Computed values

optB86b-vdW on r2SCAN geometries gives a Cd_Zr center in ZrN (space group Fm3̄m) (rich limits set by the pure elements or spontaneous vacancies, ignoring other compounds) (remark: not checked against measurements) a solution energy of Cd under Zr-rich conditions, relative to bulk Cd of 4.49 eV and a solution energy of Cd under N-rich conditions, relative to bulk Cd of 1.68 eV.
HISS gives the Ca_Ga–Be_Ga pair in hexagonal GaN (net spin 0 μB at charge 0 and 1 μB at charge -1) (remark: from an extrapolated curve; such values missed their lab check) a Franck–Condon shift dFC in charge state 0, from the geometry of charge state -1 of 2.19 eV and a Franck–Condon shift dFC in charge state -1, from the geometry of charge state 0 of 4.05 eV.
HSE06 on r2SCAN geometries predicts that an O atom (bonded to 3 Zn at 1.85 to 1.88 Å) in gallium zinc oxide (amorphous, 1 Ga per 5 Zn) (defect-free, quenched sample 3) (remark: such values missed their lab check; a learned potential made the glass) has a nuclear quadrupole coupling constant C_Q of ¹⁷O of 5.00 MHz.
rev-vdW-DF2 predicts that the band of the Al-C stretch of CH3 bonded to Al (mixed with the skeletal bend at Al bonded to C and three O; rock of CH3 bonded to Al; one mode per cell) at the reacting site before the step O-AlMe(OiPr)* + H2O → O-Al(OH)(OiPr)* + CH4 (earlier: AlMe2(OiPr) monomer binds at O-H and loses Me as CH4) on OH-terminated amorphous InGaZnO₄ (6.9 OH nm⁻²) (1.2 nm² cell) (remark: not checked against measurements; one small patch, and a learned potential made the glass) has an IR band intensity per simulation cell (electric field along the surface normal) of 12 km/mol.